Calculated properties

Hf6ON2 (2-1-12) (space group P-31m)
functional: r²SCAN
work function: 3.0 eV

Sc2MgZn3 (space group P4/mmm)
functional: r²SCAN, with independent particles
film k at 365 nm: 2.61
Re(ñ) of the film at 365 nm: 2.14

α-quartz-type GaAsO4 (space group P3121), O vacancy
functional: r²SCAN, against HSE06's band edges
donor ionization energy ΔE_D from the conduction band edge: 2.95 eV
deepest defect transition level, from the nearer of the VBM and CBM: 2.46 eV

Ho3IrB7 (space group Cmcm)
functional: r²SCAN
twice the first moment of the Eliashberg function α²F(ω) in r2SCAN: 733 meV²
α²F-weighted log-average phonon energy from r2SCAN: 36.8 meV

Li4Ni3Ti3Sb2O16 (space group Cm)
functional: Boltzmann equation in r²SCAN+U
remark: without scattering by spins
r2SCAN+U Boltzmann-transport phonon thermal conductivity anisotropy factor (highest/lowest direction) at T = 300 K: 1.47
minimum over directions of the lattice thermal conductivity κ_l at 300 K from Boltzmann transport using r2SCAN with a Hubbard U correction: 3.74 W m⁻¹ K⁻¹
r2SCAN+U BTE lattice thermal conductivity κ_lat at 300 K, averaged over x, y and z: 4.68 W m⁻¹ K⁻¹
average lattice thermal conductivity at 300 K for a grain size of 50 nm (r2SCAN+U): 2.6 W m⁻¹ K⁻¹

RbFeTi3O8 (space group Cm)
functional: Meep, on r²SCAN+U with the gap of HSE06
extinction ratio of the wire grid at 365 nm: 0.3 dB
wire grid polarizer transmission (365 nm): 96 %

LiMo2O4 (space group Imma)
functional: HSE06, on the structure from r²SCAN+U, of the electrons alone, at long wavelengths
refr. index: 2.463
double refraction: 0.170

LiMg3Ga (space group Cmcm)
functional: r²SCAN
magnetic moment per atom: 0.0 μB per atom

Ti3WN4 (space group Pm-3m)
functional: Meep, on r²SCAN
extinction ratio of the wire grid at 193 nm: 31.2 dB
wire grid polarizer transmission (193 nm): 26 %

Zr3RhO (space group Cmcm)
functional: r²SCAN+rVV10
volume: 17 Å3/atom

NaAgO (110) (space group I4/mmm)
functional: r²SCAN
E_surf: 0.4 J/m2

MgCdSeS (space group P3m1)
functional: Boltzmann equation in r²SCAN
Wigner coherence term as a fraction of the total lattice thermal conductivity at 300 K (r2SCAN, Boltzmann transport): 0.70 %
r2SCAN Boltzmann-transport lattice thermal conductivity anisotropy (highest/lowest direction) at 300 K: 1.42
lattice thermal conductivity along the least conductive direction at 300 K (r2SCAN): 7.53 W m⁻¹ K⁻¹
r2SCAN BTE mode-averaged phonon linewidth normalized by frequency at 300 K: 1.31 %
orientation-averaged phonon thermal conductivity at 300 K from r²SCAN Boltzmann transport calculations: 9.64 W m⁻¹ K⁻¹

MnFe5Ge3 (space group P-31m)
functional: r²SCAN
formation energy: 0.0 eV per atom

Y2ZrN3 (space group P-3m1)
functional: PBEsol
crystallographic density D_x: 6.48 g cm⁻³
E_hull (compound itself excluded from the hull): 6 meV atom⁻¹
D(E_F): 0.18 per eV per atom

Ba3Rh(CN)3 (space group P63/m)
functional: strained cells' stresses (r²SCAN)
longitudinal modulus used as AMSET input: 82 GPa

iron monoaluminide (space group P4/mmm)
functional: r²SCAN
crystallographic density D_x: 5.44 g cm⁻³
E_hull (compound itself excluded from the hull): 45 meV atom⁻¹
cohesive energy E_c: 4.33 eV per atom
D(E_F): 0.50 per eV per atom
observed: FeAl (Pm-3m): density 5.56 g/cm³